DFT results

r2SCAN+U gives Li₂MnSn₃O₈ (space group R3̄m, No. 166) an electron mass (in the ab plane) of 0.36 m_e and an electron mass (along c) of 0.43 m_e. r2SCAN+rVV10 predicts that TlPaSe₃ (space group R3̄, No. 148) has an electron mass (in the ab plane) of 21 m_e and an electron mass (along c) of 25 m_e.